r²SCAN+rVV10 run on trigonal copper rhenium chloride (Cu2ReCl6) (P-3) finished: ρ = 4.54 g cm⁻³, energy relative to competing phases = 34 meV/atom, cohesive energy = 3.47 eV/atom
r²SCAN+rVV10 run on monoclinic MgAuScSiS4 (C2/m) finished: ρ = 3.62 g cm⁻³, energy relative to competing phases = 219 meV/atom, cohesive energy = 4.50 eV/atom
r²SCAN+rVV10 run on orthorhombic barium hafnium selenide (BaHfSe3) (Pnma) finished: ρ = 6.65 g cm⁻³, cohesive energy = 5.32 eV/atom
r²SCAN+U run on rhombohedral rubidium lithium iron oxide (RbLiFe2O4) (R3) finished: ρ = 3.58 g cm⁻³, energy relative to competing phases = 37 meV/atom
r²SCAN+U run on alpha-PbO2-type GeO2 (Pbcn) finished: ρ = 6.35 g cm⁻³ [observed: GeO2 (phase not stated): density 4.228 g/cm³ (298 K)]
r²SCAN run on triclinic lanthanum niobium oxide (LaNbO) (P-1) finished: ρ = 7.78 g cm⁻³, energy relative to competing phases = 77 meV/atom, cohesive energy = 6.37 eV/atom, DOS at the Fermi level = 0.68 per eV per atom
r²SCAN run on monoclinic FeSbTe (P2_1/c) finished: ρ = 8.24 g cm⁻³, cohesive energy = 3.14 eV/atom [observed: density 7.97 g/cm³ (arsenopyrite type, 298 K, X-ray density)]
r²SCAN run on tetragonal P2SeS4 (I-4) finished: ρ = 2.48 g cm⁻³, energy relative to competing phases = 53 meV/atom, cohesive energy = 3.16 eV/atom
r²SCAN run on orthorhombic indium ruthenium oxide (InRuO4) (Pnc2) finished: ρ = 6.68 g cm⁻³, energy relative to competing phases = 19 meV/atom, cohesive energy = 4.70 eV/atom
r²SCAN+U run on monoclinic YNiBO4 (P2_1/m) finished: ρ = 5.16 g cm⁻³, energy relative to competing phases = 99 meV/atom
r²SCAN run on orthorhombic MgIr2Zn5 intermetallic (Amm2) finished: ρ = 10.89 g cm⁻³, energy relative to competing phases = 81 meV/atom, cohesive energy = 3.17 eV/atom, DOS at the Fermi level = 0.32 per eV per atom
r²SCAN+rVV10 run on La3ZrS5 (C2/m), no spin finished: ρ = 5.22 g cm⁻³, cohesive energy = 6.10 eV/atom, DOS at the Fermi level = 0.31 per eV per atom